DFT results

When Al2Fe3Ti (P4/mmm) (-2.4% biaxial strain in the (001) plane) is calculated with EAM (force field) (remark: doubtful: it relaxed to a cell whose proportions differ from the given one's by over 8%), the ΔE vs. the undeformed cell is -2.852 meV per atom and the average in-plane stress (σ_xx + σ_yy)/2 (tensile > 0) is 3.968 GPa.

When V3Mo5 (Cmmm) is calculated with MACE-MPA-0 (machine-learned potential), the minimum optical phonon frequency ω_min at the Γ point (imaginary modes negative) is 179.3 cm⁻¹.